Calculated properties

* α-cristobalite SiO2(101) with 2.4 OSiMe3 and 2.4 OH per nm², surface Si atom (bonded to 3 O, and to O of the adsorbate; 3.8 Å below the adsorbate-free surface's top heavy atom) beside adsorbed atomic O, coverage 0.61 per nm²: r2SCAN+rVV10 (remark: one of several forms of this termination; at best metastable, as a reacted form is lower; a bond of the surface opens) shortest bond length Si-O 1.60 Å, longest bond length Si-O 1.61 Å, bond length Si-O (to the adsorbate) 1.68 Å